DFT results

monoclinic hafnium oxide, Ba_Hf–Cu_i complex, charge +1, spin 1, about C1 symmetry, nucleus: O with 1 Cu at 1.93 Å and 3 Hf at 2.12 to 2.19 Å, 1.93 Å from the atom with the most spin; HSE06 hybrid DFT; smallest-magnitude principal value of the ¹⁷O hyperfine tensor: -8.50 MHz; ¹⁷O HFC principal value A_ii (second largest in magnitude): -8.55 MHz; largest-magnitude principal value of the ¹⁷O hyperfine tensor: -35.2 MHz; core correction A_1c to the ¹⁷O Fermi-contact hyperfine coupling: 7.12 MHz